Computed values

When CGa₂S [P3m1] (+3% (0001) biaxial strain) is calculated with GGA-PBE, the energy relative to the unstrained cell is 20.96 meV/atom and the mean in-plane stress, positive in tension is 6.442 GPa.
When FeS₄Ti₂ [C2/m] (+2% (001) biaxial strain) is calculated with SevenNet-0 (machine-learned potential), the energy relative to the unstrained cell is 2.446 meV/atom and the mean in-plane stress, positive in tension is 0.830 GPa.
When GeO₄Si [P6₃] (+3% [0001] uniaxial strain) is calculated with HSE06@PBE, the calculated band gap is 6.09 eV.
We ran GGA-PBEsol on N₈Si₅Zr [I4̄] (remark: doubtful: the cell is unstable against strain in DFT) and found that its elastic constant C11 is 66.33 GPa, its elastic constant C12 is 464.0 GPa, its elastic constant C13 is 181.9 GPa, its elastic constant C33 is 244.1 GPa and its elastic constant C44 is 109.1 GPa.
We ran SevenNet-0 (machine-learned potential) on CsCl-type RuSi [Pm-3m] and found that its formation energy is -0.61 eV/atom. In experiments on RuSi (phase not stated), the formation enthalpy is -67 kJ/mol (298 K).
When Zr3VTi4Si8 [Pmm2] is calculated with GGA-PBE, the calculated band gap is 0.00 eV.
When AsNa₃Te₄ [I4̄2m] (at 3 GPa) is calculated with PET-OMAD-S (machine-learned potential), the volume is 25.8 Å³/atom.
We ran GGA-PBE on cubic perovskite CdF₃K (remark: without LO-TO splitting) and found that its highest zone-center phonon is 400 cm-1.